an interstitial H atom beneath the Pt(111) surface (H coverage of 2.1 atoms/nm², most favorable site 2.15 to 4.3 Å beneath the surface) was studied in BEEF-vdW on rescaled rev-vdW-DF2 geometries, where its absorption energy (H taken from gaseous ½ H2, negative if exothermic) equals 0.73 eV.